{"compound": "Mo(PhEt)2/purge/H₂O/purge sequence for thermal Mo ALD on Mo(321)", "system": "doses: 10 Pa for 2 s then 100 Pa for 10 s, with 5 s purges, PhEt: ethylbenzene", "method": "a mean-field microkinetic model on optB88-vdW//rev-vdW-DF2 (worse than guessing on published processes)", "remark": "this model missed its lab check; every site acts as a step edge in the model; the precursor already loosens a ligand as it lands; the model has no sink for the precursor's carbon, so any that stays limits growth; saturation is unsure, as dense layers rebuild the surface; no growth of Mo, with solid MoO2 favoured; that may be false, as this functional puts deposition too far uphill", "net Mo deposition per ALD cycle at 200 °C [atoms/nm²]": 0.13}
{"compound": "thermal ALD of MoSi2 on Mo/Si-terminated tetragonal MoSi2(110) from Mo(N(CH3)2)4, then SiH3N(CH3)2", "system": "doses: 10 Pa for 2 s then 100 Pa for 10 s, with 5 s purges", "method": "a mean-field microkinetic model on optB88-vdW//rev-vdW-DF2 (worse than guessing on published processes)", "remark": "this model missed its lab check; growth from the precursor alone may be false; the model has no sink for the precursor's carbon, so any that stays limits growth; saturation is unsure, as dense layers rebuild the surface; unlimited, CVD-like growth from an endless supply of gas, with solid C favoured; the precursor alone deposits more if its residues can form a compound; not yet steady", "net Mo deposition per ALD cycle at 300 °C [atoms/nm²]": 0.76, "net Si deposition per ALD cycle at 300 °C [atoms/nm²]": 1.5}
{"compound": "Mo₅Si₃ thermal ALD (substrate: Si-terminated Mo₅Si₃(110), first pulse: Mo(N(CH₃)₂)4, second pulse: SiH₂Cl₂)", "system": "doses: 10 Pa for 2 s then 100 Pa for 10 s, with 5 s purges", "method": "a mean-field microkinetic model on r²SCAN+rVV10//rev-vdW-DF2 (worse than guessing on published processes)", "remark": "this model missed its lab check; growth from the precursor alone may be false; the model has no sink for the precursor's carbon, so any that stays limits growth; some by-products' volatility is assumed; self-limited growth, off the film's composition, with solid C favoured; the precursor alone deposits more if its residues can form a compound; growth that counts as self-limited may still rise with the dose", "net Mo deposition per ALD cycle at 400 °C [atoms/nm²]": 4.2, "net Si deposition per ALD cycle at 400 °C [atoms/nm²]": 8.4}